Q: What does hybrid DFT (HSE06) give for MgPdO3 (R3c)?
A: The computed band gap is 2.17 eV.

Task: estimate the GLLB-SC result for MgCdInAsSe2 (P3m1).
Answer: computed excess of the least direct gap over the band gap in GLLB-SC 0.00 eV